Crystal; Symmetry; Theory; Result
BeN2O6; I-42d; r²SCAN+rVV10; "shear modulus 4 GPa; Young's modulus 10 GPa"
CeOs2; Fd-3m; DFT (r2SCAN); "ρ 15.81 g/cm^3; decomposition energy (negative if stable) 14 meV atom⁻¹; E_coh per atom 6.96 eV per atom; D(EF) 0.90 per eV per atom"